{"formula": "wurtzite BeO", "sg": "P63mc, #186", "experimental value": "band gap 10.6 eV", "xc": "hybrid DFT (HSE06)", "calculated band gap Eg [eV]": 9.6}
{"formula": "In2Al2NP3", "sg": "C2", "case": "on the lattice of Ga2Al2NP3", "xc": "mBJ", "calculated band gap Eg [eV]": 1.4}
{"formula": "In7P3As4", "sg": "R3m", "xc": "DFT (PBEsol)", "calculated band gap Eg [eV]": 0.0}
{"formula": "CsClF6", "sg": "R-3m", "xc": "hybrid DFT (HSE06)", "calculated band gap Eg [eV]": 4.6}
{"formula": "tetragonal Ga2CuAsS2", "sg": "I-4m2, #119", "xc": "DFT (LDA)", "remark": "doubtful: the gap is so narrow that the bands may be crossed or inverted", "calculated band gap Eg [eV]": 0.1}
{"formula": "Ir4Sb4Se3S", "sg": "R3", "xc": "hybrid DFT (HSE06)", "calculated band gap Eg [eV]": 2.0}
{"formula": "ThSi2-type YSi2", "case": "(110) biaxial strain, ε = -1.5%", "experimental value": "unstrained YSi2 (phase not stated): band gap 0 eV (metallic, no gap)", "xc": "DFT (PBEsol)", "calculated band gap Eg [eV]": 0.0}
{"formula": "tetragonal PbCdLi2O4", "sg": "I-42m, #121", "xc": "GW (G0W0@HSE06)", "calculated band gap Eg [eV]": 2.7}